compound & symmetry & method & result \\
\hline
rhombohedral LaY₂ScIn₄ & R-3m & r²SCAN & distance between the nearest scandium and indium atoms 3.15 angstrom; distance between the nearest yttrium and indium atoms 3.15 angstrom; distance between the nearest lanthanum and indium atoms 3.30 angstrom \\
monoclinic HgCoV₂O₇ & C2 & r²SCAN+U & distance between the nearest vanadium and oxygen atoms 1.66 angstrom; distance between the nearest cobalt and oxygen atoms 2.07 angstrom; distance between the nearest mercury and oxygen atoms 2.23 angstrom \\
monoclinic AgScSn₂Te₄ & P2/m & r²SCAN+rVV10 & distance between the nearest scandium and tellurium atoms 2.96 angstrom; distance between the nearest silver and tellurium atoms 2.99 angstrom; distance between the nearest tin and tellurium atoms 3.10 angstrom \\
Rb2CrSnBr6 & I4/mmm & r²SCAN+U+rVV10 & distance between the nearest chromium and bromine atoms 2.55 angstrom; distance between the nearest tin and bromine atoms 2.87 angstrom; distance between the nearest rubidium and bromine atoms 3.88 angstrom \\